Calculated properties

Q: What does HISS give for an N dangling bond (backed by three Ga) with S in place of the N near the interface of Al2O3 on GaN(0001) (1.3 Å into the GaN from interface 2, the N face, (000-1), of GaN against Al2O3) (remark: one site in one model; not checked against measurements)?
A: The passivation reaction energy (negative if exothermic) exchanging atoms with orthorhombic S8 and N2 molecules (Fermi level at mid-gap of GaN) is -1.85 eV.